| compound | functional | remark | terrace hopping rate per path at 25 °C [s⁻¹] | terrace hopping rate per path at 100 °C [s⁻¹] | terrace hopping rate per path at 250 °C [s⁻¹] | terrace hopping rate per path at 400 °C [s⁻¹] |
|---|---|---|---|---|---|---|
| single Cu adatom at an Ta-substituted close-packed step of Cu(100), with every second edge atom replaced by Ta | transition-state theory on PBEsol | the same calculation in r2SCAN+rVV10 missed its lab check on barriers; the added element's arrangement is assumed | 10 | 2100 | 950000 | 2.8e+07 |